DFT results

compound & case & functional & remark & Ca 2p XPS chemical shift vs. Ca on the Al site (q = -1) [eV] \\
\hline
α-Al$_{2}$O$_{3}$ & complex formed by a substitutional germanium impurity at the aluminum site and a substitutional calcium impurity at the aluminum site (GeAl–CaAl), charge 0, atom: Ca with 6 O at 2.07 to 2.33 Å, part of the defect & PBEsol ΔSCF on r²SCAN geometries & such values missed their lab check, which had only other elements & 0.55 \\